First-principles data

compound  case  functional  remark  shortest bond length Cu-Cu [Å]  longest bond length Cu-Cu [Å]  bond length Cu-C (to the adsorbate) [Å]
pristine Cu(100)  surface Cu atom (bonded to 8 Cu, and to C of the adsorbate; 0.1 Å above the adsorbate-free surface's top heavy atom; one of 3 alike) beside the adsorbed product of the step CoCp(CO)2 → Co(C5H5)(CO)* + CO*, 0.99 nm⁻² coverage  r2SCAN+rVV10  the product may have lower forms  2.49  2.55  2.06